First-principles data

| Crystal | Space group | Functional | Remark | Bulk modulus [GPa] | experimental value |
|---|---|---|---|---|---|
| Ga5P3Sb2 | Imm2 | GGA-PBEsol | - | 68 | - |
| LiTaOsPb | F-43m | WC | - | 172 | - |
| Hf2GaP | P63/mmc | GGA-PBEsol | - | 127 | - |
| YRuSi | P4/nmm | PET-OMat-S (machine-learned potential) | - | 98 | - |
| Cd3HgS3Se | R3m | DFT-LDA | - | 62 | - |
| Zr2TiIr2In3 | Amm2 | PET-OMat-S (machine-learned potential) | - | 123 | - |
| ScRuZn2 | I4/mmm | PET-OMAD-S (machine-learned potential) | - | 132 | - |
| Ca4MnFeN4 | Cm | r²SCAN | not the ground state; doubtful | 87 | - |
| SrAg2Zn2 | I4/mmm | r²SCAN | - | 58 | - |
| Nb2Ga5Pd | C222 | MACE-MPA-0 (machine-learned potential) | - | 139 | - |
| Ta2Mo3W | Cmmm | PET-OMat-S (machine-learned potential) | - | 241 | - |
| MoRuRhSi | I4/mmm | HSE | - | 301 | - |
| Ba3P2S8 | R-3m | GGA-PBEsol | - | 42 | - |
| CoBi | P63/mmc | DFT-LDA | - | 137 | - |
| Rb4H2O2BrCl | Pm | SevenNet-0 (machine-learned potential) | - | 15 | - |
| rock-salt NaBr | Fm-3m | DFT-LDA | - | 26 | bulk modulus 19.9 GPa (NaCl structure, 298 K, adiabatic) |